Computed values

compound & space group & case & experimental value & theory & remark & result \\
\hline
Ti$_{2}$ZrC$_{3}$ & Immm & - & - & PBEsol & - & E$_{f}$ -0.86 eV per atom \\
ordered In$_{0.8}$Ga$_{0.2}$As$_{0.2}$Sb$_{0.8}$ & R3m & - & - & r²SCAN & metallic, and in good metals electrons carry most of the heat; the lattice part leaves out scattering by electrons, so may be too high & lowest zone-center optical phonon frequency (negative if imaginary) 27.36 1/cm; orientation-averaged phonon thermal conductivity at room temperature 10.82 W/m-K; κ$_{lat}$ ⊥ c at room temperature 11.59 W/m-K; directionally averaged lattice thermal conductivity at room temperature without isotope scattering 10.88 W/m-K \\
α-TiBr$_{3}$ & - & - & formation enthalpy = -553 kJ/mol, or -1.43 eV/atom (BiI3 type) & BEEF-vdW & - & E$_{f}$ -1.41 eV per atom \\
Ca$_{2}$Ni$_{3}$ & P$\bar{3}$m1 & - & - & OFR2 & - & E$_{f}$ -0.11 eV per atom \\
Sc$_{3}$Co$_{2}$Ni & P4/mmm & - & - & r²SCAN & - & magnetization M 0.14 Bohr magnetons per atom \\
hexagonal close-packed Lu & - & +3% biaxial strain in the (11-20) plane, other dimensions held & unstrained Lu (P63/mmc): electron–phonon coupling constant = 0.31 & PBEsol & - & lowest zone-center optical phonon frequency (negative if imaginary) 67.66 1/cm; EPC constant λ 0.566; electron MFP at room temperature 2.500 nm \\
HfTaSi & Fmmm & - & - & LDA & - & E$_{f}$ -0.69 eV per atom \\
HfRuCoAl & F$\bar{4}$3m & - & - & r²SCAN & without LO-TO splitting & highest-frequency Γ mode without LO–TO splitting 299 1/cm \\